Simulation summary

| Formula | Symmetry | System | Functional | Remark | Density of states N(E) averaged over approximately E_F ± 0.4 eV [states/eV per atom] |
|---|---|---|---|---|---|
| NbNiSn | P6₃/mmc | - | HSE06 hybrid DFT | - | 0.463 |
| SnPtS₂Te₂ | Pm | selenium on the tellurium site (Se(Te)) (next to 1 Pt and 2 Sn), 25% Se substitution | rVV10 | doubtful: it relaxed to a cell whose proportions differ from the given one's by over 8% | 0.217 |